Computed values

Compound & Symmetry & Case & Method & Result \\
\hline
(10-12) LuInZr$_{2}$N$_{2}$ surface & P6$_{3}$/mmc, hexagonal & - & r2SCAN meta-GGA & work function 3.32 eV \\
YAgO$_{2}$ & R-3m, rhombohedral & - & r2SCAN meta-GGA & volume 14.2 Å³ per atom \\
Hf$_{6}$PdZn & Pm-3, cubic & - & r²SCAN+rVV10 & bulk modulus 122 GPa \\
(0 1 1) Ti$_{6}$IrSnO surface & Pmn2$_{1}$, orthorhombic & - & GGA-PBEsol & surface energy 1.96 J/m² \\
Cs2InBr5 & Pnma & - & r²SCAN+rVV10 & formation energy -1.59 eV per atom \\
RuSi$_{2}$ & C2/m, monoclinic & - & r2SCAN meta-GGA & root-mean-square Fermi velocity 2.52 10⁵ m/s; plasma frequency along a 1.29 eV; plasma frequency along b 1.27 eV; plasma frequency along c 1.85 eV \\
NaGdI$_{4}$ & P2/m, monoclinic & - & HSE06 hybrid DFT & volume 43.4 Å³ per atom \\
KBa$_{7}$Sb$_{3}$Te$_{3}$ & R3, rhombohedral & - & r²SCAN+rVV10 & net magnetic moment 0.00 μB per atom \\
TlLa$_{4}$AlTiTa$_{4}$O$_{20}$ & P-1, triclinic & - & r2SCAN meta-GGA & density 6.73 g/cm³; energy above competing phases 74 meV/atom; cohesive energy 6.98 eV/atom \\
La$_{4}$Fe$_{2}$GaAlO$_{12}$ & R32, rhombohedral & - & HSE06 hybrid DFT & largest atomic moment 3.98 μB; magnetisation 0.00 T; lead of parallel spins over the best other order -186 meV per magnetic atom \\
K$_{16}$Hg$_{5}$Te$_{8}$ & P4/mmm, tetragonal & neutral vacant Te site, μ_Te at the Te-rich limit & r²SCAN+rVV10 & formation energy 2.70 eV \\
Ba$_{3}$NTe & P6$_{3}$/mmc, hexagonal & - & r2SCAN meta-GGA & volume 32.4 Å³ per atom \\